With r2SCAN meta-GGA, we obtain for the La-Th-Ag compound LaThAg4 [P6/mmm] (1/1 superlattice) an elastic stiffness constant C33 of 68.92 GPa, an elastic stiffness constant C44 of 24.47 GPa, a Poisson's ratio from the Hill-averaged bulk and shear moduli of 0.347, an isotropic aggregate VP of 3.278 km/s, a vt (polycrystal) of 1.587 km/s and a ΘD (elastic) of 184.9 K. With PBE+D3(BJ), we obtain for MoSTe [R3m] an elastic stiffness constant C33 of 68.31 GPa, an elastic stiffness constant C44 of 24.06 GPa and a Poisson's ratio from the Hill-averaged bulk and shear moduli of 0.222.